Simulation summary

Formula, Space group, Case, Method, Remark, Result
IrRh2Zn, I-4m2, "neutral Rh vacancy (site 2 of 2), 32-site supercell", DFT-PBEsol, -, density of electronic states g(E) within roughly 0.4 eV on either side of the Fermi level 0.911 states/eV per atom
TaNb2Fe8Al, P3m1, -, DFT-PBEsol, doubtful, density of electronic states g(E) within roughly 0.4 eV on either side of the Fermi level 1.199 states/eV per atom; spin polarisation of the electronic states near the Fermi level -1.36 %; maximum atom-resolved spin moment 1.079 Bohr magnetons
La6GeBi2Te3, C2/m, "neutral Ge antisite on the Te site (site 2 of 2), 36-site supercell", DFT-r2SCAN, -, density of electronic states g(E) within roughly 0.4 eV on either side of the Fermi level 0.323 states/eV per atom
MgYAg6, C2/m, -, optB88-vdW, -, density of electronic states g(E) within roughly 0.4 eV on either side of the Fermi level 0.392 states/eV per atom
La2RhPt3Si4, C222, "Sr-for-La substitution, substitution level 1/6", DFT-r2SCAN, -, density of electronic states g(E) within roughly 0.4 eV on either side of the Fermi level 0.476 states/eV per atom
SrLa4, I4/mmm, "Eu-for-Sr substitution, substitution level 1/5", DFT-r2SCAN, "doubtful: the cells may be in different spin or electronic states, so their differences needn't come from the stated change", density of electronic states g(E) within roughly 0.4 eV on either side of the Fermi level 1.198 states/eV per atom
ZrMnIn3, P2/m, -, DFT-HSE06, not the ground state, "density of electronic states g(E) within roughly 0.4 eV on either side of the Fermi level 0.363 states/eV per atom; spin polarisation of the electronic states near the Fermi level -7.74 %; maximum atom-resolved spin moment 4.503 Bohr magnetons; energy of mixing ΔE_mix (reference states: Mn2In3 and Zr2In3, both in space group P4/m) -0.495 meV per atom"
Sr2FeAlO6, P4/mmm, "neutral Al vacancy, 40-atom cell", DFT-r2SCAN, -, density of electronic states g(E) within roughly 0.4 eV on either side of the Fermi level 0.498 states/eV per atom; spin polarisation of the electronic states near the Fermi level -17.58 %; maximum atom-resolved spin moment 2.799 Bohr magnetons
TiV2Se6, -, "neutral Ti-on-V antisite in a sheet, 27-atom cell", DFT (LDA), -, density of electronic states g(E) within roughly 0.4 eV on either side of the Fermi level 0.563 states/eV per atom; spin polarisation of the electronic states near the Fermi level 14.23 %; maximum atom-resolved spin moment 0.793 Bohr magnetons
Mg2Si, Pnma, -, EV93, -, density of electronic states g(E) within roughly 0.4 eV on either side of the Fermi level 0.208 states/eV per atom
U2N2S, P-3m1, "neutral U vacancy, 30-site supercell", DFT-PBEsol, -, density of electronic states g(E) within roughly 0.4 eV on either side of the Fermi level 1.628 states/eV per atom; spin polarisation of the electronic states near the Fermi level 46.14 %; M_tot per cell 12.86 Bohr magnetons; maximum atom-resolved spin moment 1.206 Bohr magnetons
CaRh2Ge2, P4/nmm, "neutral Ca vacancy, 30-site supercell", SG4, -, density of electronic states g(E) within roughly 0.4 eV on either side of the Fermi level 0.456 states/eV per atom
Ga3AlP2Sb2, R3m, "Ge-for-Ga substitution (site 1 of 3), substitution level 1/12", DFT-PBEsol, -, density of electronic states g(E) within roughly 0.4 eV on either side of the Fermi level 0.115 states/eV per atom
TaRh7, Fm-3m, "Ru-for-Rh substitution (next to 12 Rh), substitution level 1/28", r²SCAN+rVV10, -, density of electronic states g(E) within roughly 0.4 eV on either side of the Fermi level 0.946 states/eV per atom
Nb3S2, I4/mmm, -, vdW-DF-C09, -, density of electronic states g(E) within roughly 0.4 eV on either side of the Fermi level 0.556 states/eV per atom
Nb3Ir4Zn, P4/mmm, "Ni substituting for Ir (next to 4 Ir and 8 Nb), 1 in 16", DFT-r2SCAN, -, density of electronic states g(E) within roughly 0.4 eV on either side of the Fermi level 0.740 states/eV per atom
A15 Ta3Au, -, -, BEEF-vdW, -, density of electronic states g(E) within roughly 0.4 eV on either side of the Fermi level 1.140 states/eV per atom
V3Mo8, C2/m, "Ti-for-vanadium substitution (site 2 of 2), substitution level 1/9", DFT-HSE06, -, density of electronic states g(E) within roughly 0.4 eV on either side of the Fermi level 0.449 states/eV per atom
B2 PdCu, Pm-3m, -, optB86b-vdW, "doubtful: the average over energy may be far from the value at the Fermi level itself, and can even change the other way", density of electronic states g(E) within roughly 0.4 eV on either side of the Fermi level 1.142 states/eV per atom
Ba2Al7Ge, P-4m2, "neutral C interstitial, 40-atom cell", DFT-HSE06, -, density of electronic states g(E) within roughly 0.4 eV on either side of the Fermi level 0.222 states/eV per atom
Ta3WCo8, P3m1, "Nb-for-Ta substitution (next to 12 Co, 1 Ta and 3 W), substitution level 1/9", SG4, -, density of electronic states g(E) within roughly 0.4 eV on either side of the Fermi level 1.476 states/eV per atom
BaIr4Ge6, I-42m, -, DFT (LDA), -, density of electronic states g(E) within roughly 0.4 eV on either side of the Fermi level 0.255 states/eV per atom
Mo5CrC6, Imm2, "P-for-C substitution (next to 1 Cr and 5 Mo), substitution level 1/12", DFT-PBEsol, -, density of electronic states g(E) within roughly 0.4 eV on either side of the Fermi level 0.269 states/eV per atom
Sc2ZrO, Cmmm, "neutral O vacancy, 36-site supercell", DFT-HSE06, -, density of electronic states g(E) within roughly 0.4 eV on either side of the Fermi level 0.657 states/eV per atom